Formula, Symmetry, System, Method, Remark, Formation energy [eV]
Ge3C, "P63mc, no. 186", "neutral C self-interstitial, 32-site supercell, μ_Ge at the Ge-rich limit", GGA-PBEsol, -, 0.38
PbSn4Te5, "I4/mmm, no. 139", "neutral missing Sn atom (site 2 of 2), 30-site supercell, all Δμ = 0 relative to the elemental phases", PET-OMat-S (machine-learned potential), -, 0.87
Hf2GeSiO8, "I-4, no. 82", "neutral missing Hf atom (site 1 of 2), 24-site supercell, all Δμ = 0 relative to the elemental phases", MACE-MPA-0 (machine-learned potential), -, 16.75
TaMoSe4, "P-6m2, no. 187", "neutral missing Se atom (next to 3 Ta), 24-site supercell, all Δμ = 0 relative to the elemental phases", PET-OMAD-S (machine-learned potential), doubtful: it includes the strain energy of another functional's geometry, 2.83
SrSnS3, "Pnma, no. 62", "neutral Sn-on-S antisite (next to 1 Sn), 40-site supercell, all Δμ = 0 relative to the elemental phases", PET-OMAD-S+D3(BJ) (machine-learned potential), -, 3.79
CdSc2O4, "Fd-3m, no. 227", "neutral Sc-on-Cd antisite, 28-site supercell, all Δμ = 0 relative to the elemental phases", PET-OMat-S+D3(BJ) (machine-learned potential), -, -4.22
InGa3Al2N6, "Cm, no. 8", "neutral missing Al atom (site 1 of 2), 36-site supercell, all Δμ = 0 relative to the elemental phases", GGA-PBEsol, -, 9.13
TiVCN, "P4/mmm, no. 123", "neutral N-on-C antisite, 32-site supercell, all Δμ = 0 relative to the elemental phases", GGA-PBEsol, -, -1.59
Sc2InAlN4, Pmm2, "neutral N vacancy (site 1 of 4), 32-atom cell, from the pure elements", vdW-DF2, doubtful: it includes the strain energy of another functional's geometry, 2.88
Ga3Al5P4Sb4, "R3m, no. 160", "neutral missing Al atom (site 3 of 5), 48-site supercell, all Δμ = 0 relative to the elemental phases", DFT-LDA, doubtful: it includes the strain energy of another functional's geometry, 3.52
HfTa3WC5, "Cm, no. 8", "neutral missing C atom (site 4 of 5), 30-site supercell, all Δμ = 0 relative to the elemental phases", SevenNet-0 (machine-learned potential), -, -0.32
Al3PAs2, "Cm, no. 8", "neutral missing Al atom (site 4 of 6), 36-site supercell, all Δμ = 0 relative to the elemental phases", PBE+D3, doubtful: it includes the strain energy of another functional's geometry, 4.41
AlVC2, P3m1, "neutral C vacancy (next to 1 Al and 3 V), 32-atom cell, from the pure elements", r2SCAN+rVV10, doubtful: it includes the strain energy of another functional's geometry, 0.36
Y3InP4, Pm-3m, "neutral Y-on-In antisite, 32-atom cell, from the pure elements", LAK, doubtful: it includes the strain energy of another functional's geometry, -3.73
MgIn5, "P-62m, no. 189", "neutral B in an interstitial position, 36-site supercell, μ_In at the In-rich limit", PET-OMAD-S (machine-learned potential), -, 1.82
YSc2N3, "C2/m, no. 12", "neutral Li in an interstitial position, 24-site supercell, all Δμ = 0 relative to the elemental phases", GGA-PBEsol, doubtful: it includes the strain energy of another functional's geometry, 2.14
Ta2TiC3, "P-3m1, no. 164", "neutral missing Ta atom, 24-site supercell, all Δμ = 0 relative to the elemental phases", GGA-PBE, -, 5.20
Mg4P2Se, "P4/mmm, no. 123", "neutral missing Mg atom (next to 2 P and 2 Se), 28-site supercell, all Δμ = 0 relative to the elemental phases", PBE+D3(BJ), doubtful: it includes the strain energy of another functional's geometry, 2.34
W2As3, "C2/m, no. 12", "neutral missing W atom (6-fold site), 30-site supercell, μ_As at the As-rich limit", r²SCAN, doubtful: it includes the strain energy of another functional's geometry, 1.42
MgPbSeTe, R3m, "neutral Li interstitial, 28-atom cell, from the pure elements", PET-OMAD-S (machine-learned potential), -, -0.55
TiSi5C6, "P3m1, no. 156", "neutral missing C atom (site 1 of 6), 48-site supercell, all Δμ = 0 relative to the elemental phases", GGA-PBEsol, -, 2.15
InAlPSb, R3m, "neutral Al vacancy, 28-atom cell, from the pure elements", MACE-MPA-0+D3(BJ) (machine-learned potential), -, 1.71
Pt3CuAl4, "R3, no. 146", "neutral missing Cu atom, 32-site supercell, all Δμ = 0 relative to the elemental phases", r²SCAN, -, 0.16
MgZn5O6, "P3m1, no. 156", "neutral missing O atom (site 3 of 6), 36-site supercell, all Δμ = 0 relative to the elemental phases", SevenNet-0+D3(BJ) (machine-learned potential), -, 6.20
Mg2GeSiO6, "R3, no. 146", "neutral missing Mg atom (site 1 of 2), 40-site supercell, all Δμ = 0 relative to the elemental phases", MACE-MPA-0 (machine-learned potential), -, 7.24
RuCoNi2Si8, "P4/mmm, no. 123", "neutral Si self-interstitial, 24-site supercell, all Δμ = 0 relative to the elemental phases", MACE-MPA-0 (machine-learned potential), -, 2.38
Pt3NiAl4, R3, "neutral Ni vacancy, 32-atom cell, from the pure elements", r²SCAN, doubtful: it includes the strain energy of another functional's geometry, 1.10
TaNbP2, "Imm2, no. 44", "neutral Nb-on-P antisite (next to 2 Nb and 4 Ta), 36-site supercell, all Δμ = 0 relative to the elemental phases", GGA-PBE, -, 4.98
zirconium disulphide, -, "neutral missing Zr atom in a sheet, in-plane biaxial strain ε = -0.75%, 36-atom cell, S-rich limit", DFT-LDA, doubtful: it includes the strain energy of another functional's geometry, 4.57
ScTaS6, Pm, "neutral S vacancy (site 6 of 6), 32-atom cell, from the pure elements", DFT-LDA, doubtful: it includes the strain energy of another functional's geometry, 3.82
MgCdZnS3, "P3m1, no. 156", "neutral H in an interstitial position, 24-site supercell, all Δμ = 0 relative to the elemental phases", DFT-LDA, doubtful: it includes the strain energy of another functional's geometry, 1.61
SiGe5N8, Pm, "neutral Si-on-Ge antisite (site 2 of 5), 28-atom cell, from the pure elements", r²SCAN, -, -2.47